F₃In₂(010) surface [C2/m], 4.3-Å-thick slab; AM05; CBM depth below vacuum: 3.61 eV
MnB2TiO6 [R-3], Al substituting for B, 25% Al; AK13; total spin magnetic moment of the cell: 10 μ_B; largest atomic spin magnetic moment: 4.667 μ_B
ordered Sc₀.₆₂₅In₀.₃₇₅N [Amm2], neutral point defect Liᵢ, 32 atoms per supercell; v2-sregTM; computed largest gap near EF: 1.327 eV; computed HOMO-LUMO gap: 0.000 eV
Mo₃Si₄ [I4/mmm], neutral point defect Si_Mo (14-fold site), 35-atom cell, Si-rich growth conditions; r2SCAN; formation energy E_f: 1.60 eV
H-type La₂O₇Si₂, neutral point defect V_La (site 1 of 4), 44 atoms per supercell; LDA; total spin magnetic moment of the cell: 2.998 μ_B; largest atomic spin magnetic moment: 0.456 μ_B
Co₂Hf₃Zn₃(101̄0) surface [P6̄2m], 17.4-Å-thick slab; HSE06; mean density of states in a window of roughly ±0.2 eV centred on EF: 0.516 states/eV per atom
In4GaAs3Sb2 [Cm]; PBEsol (remark: without LO-TO splitting); highest optical phonon frequency at Γ: 236 1/cm
RuB2 [Pmmn], Sb substituting for Ru, 1 in 8; PET-OMAD-S (machine-learned potential); substitution energy: 5.98 eV
C₆NH₆Br₃ [P2₁/m], point defect S_Br (site 1 of 3), on 1 of 6 sublattice sites; rev-vdW-DF2; total spin magnetic moment of the cell: 1 μ_B; largest atomic spin magnetic moment: 0.333 μ_B
AgInMg₂Se₄(010) surface [Cm], 6.4-Å-thick slab; HISS; CBM depth below vacuum: 3.95 eV
AlCo₂Ni(100) surface [I4̄m2], 3.6-Å-thick slab; PBEsol; computed Eg: 0.00 eV
ordered Ta₀.₅Nb₀.₅Pd₂ [Cmmm]; PET-OMAD-S (machine-learned potential); formation energy referenced to the I4/mmm phases of TaPd₂ and NbPd₂: -0.943 meV per atom
F₆KRe [Fm3̄m]; LDA; computed Eg: 0.00 eV
CuHfSn [P4/nmm], point defect Mn_Hf, on 1 of 8 sublattice sites; PET-OMat-S (machine-learned potential); substitution energy: 1.35 eV
PtRhRu₂ [P4mm], neutral point defect Pt_Rh, vs. pure elements, 32 atoms/cell; SG4 (remark: doubtful: it includes the strain energy of another functional's geometry); formation energy E_f: -0.18 eV
Sc₂Te₃ [P2₁/m]; PBEsol; bulk modulus: 35 GPa
Ba₅BiO₂Sb [Cm]; MACE-MPA-0 (machine-learned potential); ΔEf: -1.67 eV atom⁻¹
AgCuGa₂V₄ [Pm]; vdW-DF2; mean density of states in a window of roughly ±0.4 eV centred on EF: 0.868 states/eV per atom; formation energy referenced to the P21/m phases of V₂CuGa and V₂AgGa: 13.61 meV per atom
Ca₃Mg₄(0001) surface [P6₃/m], 10.9-Å-thick slab; LDA; electron work function: 2.50 eV
double perovskite La₂MgO₆Zr(010) surface, 8.6-Å-thick slab; r2SCAN; surface energy per unit area: 1.27 J/m²
Pb₃Se₄Sn [I4/mmm], neutral point defect Liᵢ, 32 atoms per supercell; PBEsol; computed HOMO-LUMO gap: 0.000 eV
ordered Sc₀.₇₅Al₀.₂₅N [P4̄3m]; PET-OMat-S (machine-learned potential); Debye temperature ΘD from the average sound velocity: 564.6 K
Ge2Si3C3 [Pm]; r2SCAN; mean density of states in a window of roughly ±0.4 eV centred on EF: 0.161 states/eV per atom
ordered PtS₀.₂₅Se₁.₅Te₀.₂₅ [P1], point defect N_S, on 1 of 4 sublattice sites; HSE12; mean density of states in a window of roughly ±0.4 eV centred on EF: 0.080 states/eV per atom
ordered Hf₂Sn₀.₅Ge₀.₅ [P4/mcc], neutral point defect Hᵢ, vs. pure elements, 24 atoms/cell; r2SCAN+SOC (remark: doubtful: it includes the strain energy of another functional's geometry); formation energy E_f: -0.96 eV
RbSb [P212121]; sX-LDA; computed Eg^dir: 0.709 eV [measured: band gap = 0.88 eV]
Ti2Co3NiSi2Ge2 [C2]; r2SCAN; mass per unit volume: 6.732 g/cm³; mean nearest-neighbour distance: 2.329 Å; cell parameter a: 9.881 Å; unit-cell parameter b: 5.161 Å; unit cell dimension c: 5.153 Å; β angle of the conventional unit cell: 90.08 °
Hf₃Ir [Pm3̄n]; PET-MAD-S 1.6 (machine-learned potential); cell volume per atom: 19.2 Å³/atom
Sc₂Se₂Te(100) surface [Immm], 5.9-Å-thick slab; HSE06; computed Eg^dir: 0.908 eV
Mg₅Pt₃(101) surface [I4/mcm], 7.0-Å-thick slab; HISS; electron work function: 3.62 eV
Ni7Au2 [P-31m], neutral Ni vacancy (next to 6 Au and 6 Ni), 27-atom cell; r2SCAN+rVV10; mean density of states in a window of roughly ±0.4 eV centred on EF: 1.061 states/eV per atom; near-EF spin polarization: -69.54 %; total spin magnetic moment of the cell: 15.33 μ_B; largest atomic spin magnetic moment: 0.884 μ_B
L12 MnPt₃, point defect Li_Mn, on 1 of 8 sublattice sites; TM; mean density of states in a window of roughly ±0.4 eV centred on EF: 0.795 states/eV per atom; near-EF spin polarization: 23.55 %; total spin magnetic moment of the cell: 29.87 μ_B; largest atomic spin magnetic moment: 3.839 μ_B